{"formula": "a-GaZnO (Ga:Zn = 1:1)", "case": "Zn atom (bonded to 4 O; 2.79 Å from the defect) at interstitial H (charge -1; as a hydroxyl; nearest metals Ga at 2.5 Å, Zn at 2.6 Å, Zn at 2.8 Å, Zn at 2.8 Å and Ga at 3.1 Å)", "xc": "r2SCAN", "remark": "not checked against measurements; a learned potential made the glass; metals trap two of the electrons; includes a lasting rearrangement of the glass; without the cell's charged background, about 0.2 eV higher per unit of positive charge; with the core hole its sign may differ", "Zn 1s binding energy shift in the initial-state approximation, relative to the Zn mean in the pristine film [eV]": 0.16, "ΔEB(Zn 1s, initial state) with respect to the same site in the defect-free cell [eV]": -0.26}
{"formula": "monoclinic ZrO2", "case": "Y_Zr–Ta_Zr center, charge +1, spin 1/2, about C1 symmetry, nucleus: Zr with 7 O at 2.03 to 2.34 Å, 2.17 Å from the atom with the most spin", "xc": "r2SCAN on HSE06 geometries", "remark": "the isotropic part is numerically unsure by about 3 MHz; the isotropic part lacks core polarization; in a test radical the isotropic part was over 25% off the all-electron value", "isotropic hyperfine parameter a for zirconium-91 [MHz]": 10.1}
{"formula": "shorted MIM structure with cobalt-terminated CoAl(001) plates and a (001)-oriented P4mm PbZr0.5Ti0.5O3 insulator", "case": "16 cation planes thick, ending in (Zr,Ti)O2 below and PbO above, ordered alloy, CsCl-type CoAl strained to fit the film, abrupt single-domain model, polarized away from the top interface, planes counted from the interface that the polarization points away from", "xc": "r2SCAN+rVV10", "remark": "not checked against measurements", "average Bader charge of the cations in cation plane 7 [e]": 1.40, "average Bader charge of the cations in cation plane 8 [e]": 2.46, "average Bader charge of the cations in cation plane 9 [e]": 1.40, "average Bader charge of the cations in cation plane 10 [e]": 2.46, "average Bader charge of the cations in cation plane 11 [e]": 1.40, "average Bader charge of the cations in cation plane 12 [e]": 2.46}
{"formula": "amorphous Ga-Zn oxide (Ga:Zn = 2:1)", "case": "Zn atom (bonded to 4 O; to 5 O without the defect; 2.34 Å from the defect) at an O vacancy (charge 0; the missing O was bonded to 2 Ga and 1 Zn; nearest metals Ga at 1.4 Å, Ga at 1.7 Å, Zn at 2.3 Å, Ga at 3.1 Å and Ga at 3.1 Å)", "xc": "LAK on r2SCAN geometries", "remark": "such values missed their lab check; a learned potential made the glass", "⁶⁷Zn C_Q [MHz]": 20.6}
{"formula": "densified amorphous SiO2", "case": "reaction Si-O + NH3 → Si-NH2 + H-O of one molecule with one Si-O bond, at one 1.65 Å bond picked for a low transition state, with the attacked Si bonded to 4 O, and the leaving O to 2 Si at an angle of 123° to the bond, in the product", "xc": "r2SCAN+rVV10", "remark": "the glass is a bond-switching model", "distance of the departing oxygen atom from the attacked silicon atom [Å]": 3.12, "distance of the molecule's nitrogen atom from the attacked silicon atom [Å]": 1.71, "separation of the migrating hydrogen from the molecule-derived nitrogen [Å]": 1.74, "r(leaving O···transferred H) [Å]": 0.99}
{"formula": "perovskite CaTiO3 with 1 Nd for Ca and 1 Al for Ti in 8 formula units", "case": "one quasi-random cell, stress-free, space group P1", "xc": "DD-PBE0 on r2SCAN+rVV10 geometries", "remark": "not checked against measurements; 4f levels left out", "calculated bandgap [eV]": 3.9}
{"formula": "amorphous In-Ga oxide (In:Ga = 2:1)", "case": "O atom (bonded to 4 In; 2.97 Å from the defect) at an O vacancy holding two H (charge +2; as one H on metal and a hydroxyl; the missing O was bonded to 2 In and 1 Ga; nearest metals Ga at 1.9 Å, In at 2.2 Å, In at 2.2 Å, In at 3.4 Å and In at 3.7 Å)", "xc": "r2SCAN", "remark": "such values missed their lab check; a learned potential made the glass", "oxygen-17 quadrupolar coupling C_Q [MHz]": -1.80, "EFG asymmetry parameter η": 0.67}
{"formula": "initially clean Mo(110) with 1.2 S atoms added per nm²", "case": "recoil ejection of MoS from the surface, kick along the outward normal to the group MoS as a whole with ligands that it shared with its neighbours, which has 10 Mo-Mo and 3 S-Mo bonds to the surface and whose Mo lies 1.66 Å below the highest atom, 0.84 nm² cell at 0 K", "xc": "RPBE on r2SCAN geometries", "remark": "the same calculation in r2SCAN missed its lab check on differences between elements' cohesive energies", "frozen-geometry removal energy E_rem of neutral MoS [eV]": 10.40}
{"formula": "β-Ga2O3", "sg": "C2/m, No. 12", "case": "Sn_Ga–Mg_Ga center, q = +1, S = 1/2, 6-fold and 6-fold coordinated Ga sites with mean O–Ga distances of 2.00 and 2.00 Å, approximate C1 symmetry", "xc": "DD-PBE0 on HSE06 geometries", "N↑ − N↓ summed over all Ga atoms [electrons]": -0.01, "N↑ − N↓ summed over all Mg atoms [electrons]": 0.00, "N↑ − N↓ summed over all O atoms [electrons]": 1.02, "N↑ − N↓ summed over all Sn atoms [electrons]": 0.00}
{"formula": "H-decorated V_O near the interface between SiO2 and the polar GaN surfaces", "case": "SiO2/GaN interface #2 (N-polar, (000-1)), 1.4 Å on the amorphous SiO2 side", "xc": "r2SCAN", "remark": "one site in one model; one charge is only metastable; the passivant doesn't stay bonded at the defect; its depth differs with its charge; the same calculation in HSE06 missed its lab check", "trap energy ET − EV for the +1/-1 transition, with respect to the GaN valence band [eV]": 2.99}
{"formula": "M-phase (P21/c) Hf0.5Zr0.5O2 (001) film with 6 layers of metal ions and vacuum on both sides", "case": "alternate Hf and Zr planes, 2×1 cell, no passivation, 2 Sm for Hf and 1 V_O per 53 Å² of cell area, dopants in the topmost cation layer of the face with the lower vacuum level before doping", "xc": "r2SCAN+rVV10", "remark": "not checked against measurements; the k-mesh can miss a band edge; 4f levels left out", "vacuum level minus VBM at the face whose vacuum level was higher before doping [eV]": 8.10, "IE at the face with the lower vacuum level in the undoped film [eV]": 6.18, "EA, face with the higher undoped vacuum level [eV]": 4.00, "χ at the face whose vacuum level was lower before doping [eV]": 2.08, "calculated bandgap (counting any surface states) [eV]": 4.1}
{"formula": "bare Ir(111) slab", "case": "F atom (in F5W; bonded to W; F-W 1.89 Å) of the adsorbed product of the step WF6 → WF5* + F*, surface coverage 0.98 nm⁻²", "xc": "r2SCAN ΔSCF on r2SCAN+rVV10 geometries", "remark": "its lab check passed, but had no case like this; the product may have lower forms; a charge-transfer final state, so the main line may lie higher", "F 1s binding energy (referenced to the Fermi level, calibrated to one measured line) [eV]": 683.14}
{"formula": "amorphous indium gallium zinc oxide with an atomic ratio of In:Ga:Zn = 1:1:2", "case": "Ga atom (bonded to 4 O; 2.70 Å from the defect) at interstitial H (charge +1; as a hydroxyl; nearest metals Ga at 2.4 Å, Zn at 2.5 Å, Ga at 2.7 Å, Zn at 2.8 Å and In at 2.9 Å)", "xc": "LAK on r2SCAN geometries", "remark": "such values missed their lab check; a learned potential made the glass", "⁷¹Ga QCC (C_Q) [MHz]": 14.3}
{"formula": "the reaction NiCp(NO)* → Ni(NO)* + (Cp)* on Al/Ni-terminated NiAl(110) precovered with 22.4 Ni per nm²", "case": "0.94 nm² cell", "xc": "harmonic transition-state theory on rev-vdW-DF2", "remark": "this method missed its lab check on clean surfaces' barriers; the surface itself rearranges; the layer rearranges into a higher form than its reference, and a lower one may exist; an adsorbed state may be short-lived; only an estimate, as no saddle converged; may be too fast, as any rise to the separated fragments isn't counted", "log10 of the forward rate constant in s⁻¹ at 200 °C": 8.5, "log10 of the forward rate constant in s⁻¹ at 300 °C": 9.2, "log10 of the forward rate constant in s⁻¹ at 400 °C": 9.8}
{"formula": "Er-doped polar orthorhombic HfO2 (Pca2₁) with Er on 6.25% of cation sites and charge-compensating vacancies on 1.56% of O sites", "case": "(111) layer under equibiaxial strain of +2%, one Hf30Er2O63 special quasi-random cell, domain-wall-free polarization reversal through the tetragonal phase", "xc": "r2SCAN", "remark": "not checked against measurements; the tetragonal structure is distorted", "ferroelectric switching barrier [meV per formula unit]": 45.2, "ΔE(reversed − initial), same dopant site occupancy [meV per formula unit]": 12.3, "Ps along c (ΔP/2) [μC/cm2]": 41.8}
{"formula": "the reaction Si2H6* → 2 SiH3* on Ni/Si-terminated NiSi(010) (axes b < a < c)", "xc": "harmonic transition-state theory on optB88-vdW//rev-vdW-DF2", "remark": "the same calculation in rev-vdW-DF2 missed its lab check on barriers", "common logarithm of the reaction probability per molecule striking the surface from the gas at 300 °C": 0.0}
{"formula": "the gas-phase abstraction YCl3 + SiCl3 → YCl2 + SiCl4", "xc": "ωB97X-D3(BJ)", "Y–Cl interatomic distance for the bond that reacts in the first reactant [Å]": 2.43, "Mayer bond order of the first reactant's reacting yttrium–chlorine bond": 1.02, "Y partial charge in the first reactant (Hirshfeld scheme) [e]": 0.87}
{"formula": "SiCl3CH3* → CH3* + SiCl3* on Co/Si-terminated CoSi2(110)", "xc": "harmonic transition-state theory on r2SCAN+rVV10//rev-vdW-DF2", "remark": "the same calculation in rev-vdW-DF2 missed its lab check on barriers; a lower path, on which other bonds change too, may exist", "log10 of the forward rate constant in s⁻¹ at 200 °C": -5.6, "log10 of the forward rate constant in s⁻¹ at 300 °C": -2.6, "log10 of the forward rate constant in s⁻¹ at 400 °C": -0.4, "log10(k_rev/s⁻¹) at 300 °C, per site at unit coverages": -7.0, "common logarithm of the reaction probability per molecule striking the surface from the gas at 300 °C": -14.5}
{"formula": "Ti–O bond cleavage in Ti(OH)3-OTi(OH)3 (a cluster model of TiO2) by HBr in aqueous solution", "case": "via initial addition of the incoming ligand to the metal, 1 M etchant as a preformed complex, 3 added explicit waters", "xc": "PBE0-D3(BJ)/SMD//B3LYP-D4", "remark": "this method missed its lab check; the change with temperature is unreliable; rough, as its top isn't a saddle; the metal has fewer neighbors than in many solids, so may react far more easily than its film; the metal may hold too few waters; ωB97M-V's barriers on metals are below measured ones; forms with a further bridge, which can be much lower, were left out", "log10 of the pseudo-first-order Eyring rate constant per bond in s⁻¹ at 80 °C and 1 mol/L preassociated etchant": 5.1}
{"formula": "cubic BAs", "sg": "F-43m", "case": "K on B's site", "xc": "DD-RSH-CAM", "nearest-neighbour K–As distance, charge state +2 [Å]": 2.56, "displacement of K from the lattice site in charge state +2 [Å]": 0.91, "nearest-neighbour K–As distance, charge state +1 [Å]": 2.44, "displacement of K from the lattice site in charge state +1 [Å]": 1.00, "nearest-neighbour K–As distance, charge state 0 [Å]": 2.44, "displacement of K from the lattice site in charge state 0 [Å]": 1.03}
{"formula": "3C-GaP", "case": "P_Ga defect, charge -1, spin 1/2, about C3v symmetry, nucleus: P with 3 Ga at 2.32 Å, 3.2 Å from the atom with the most spin", "xc": "r2SCAN on HSE06 geometries", "remark": "the isotropic part lacks core polarization", "isotropic hfcc a(³¹P) [MHz]": 41.0, "dipolar ³¹P hyperfine coupling T (A∥ = A_iso + 2T) [MHz]": 5.16}
{"formula": "reaction Rh(EtCp)(cod)* → Rh(cyclo[CH2CH2CHCHCH2CHCHCH])(EtCp)* + H* on Rh(211)", "case": "cod: 1,5-cyclooctadiene", "xc": "harmonic transition-state theory on r2SCAN+rVV10//rev-vdW-DF2", "remark": "the same calculation in rev-vdW-DF2 missed its lab check on barriers; the slab's lower magnetic state isn't used", "common logarithm of the reaction probability per molecule striking the surface from the gas at 300 °C": 0.0}
{"formula": "polar orthorhombic (Pca21) ZrO2 with Sc on 12.5% of the cation sites and compensating vacancies on 3.12% of the O sites", "case": "(001) film at 0% biaxial strain, one quasi-random Zr28Sc4O62 cell, lowest unconstrained path found for polarization reversal in 32 formula units", "xc": "r2SCAN+rVV10", "cell volume per cation at the saddle point [Å3]": 33.72, "calculated bandgap (at the transition state) [eV]": 4.2}
{"formula": "2H-MoSe2:F (P63/mmc, 6.25% Se-site substitution, [F] = 2.0×10²¹ cm⁻³)", "case": "3D bulk layered phase, charge-neutral ordered dopants, undoped r2SCAN+rVV10 cell, dopant site with only a mirror plane (m), no spin-orbit", "xc": "LAK on r2SCAN+rVV10 geometries", "remark": "not checked against measurements; another form is close in energy, and other methods may prefer it", "dopant-induced energy shift of the lowest level arising from conduction-band-edge splitting in the majority-spin channel [eV]": -1.041, "spectral weight of the lowest majority-spin level of the split conduction band minimum [%]": 7, "2nd-lowest majority-spin CBM sublevel shift (doped minus undoped) [eV]": -0.117, "majority-spin weight of the second-lowest level split from the CBM [%]": 34, "ΔE on doping of the third-lowest level into which the CB edge splits, majority spin [eV]": -0.019, "spectral weight of the third-lowest level into which the conduction band edge splits, majority spin [%]": 9}